First-principles data

NbReSe₄ (Pm, #6)
functional: rVV10
incompressibility: 49 GPa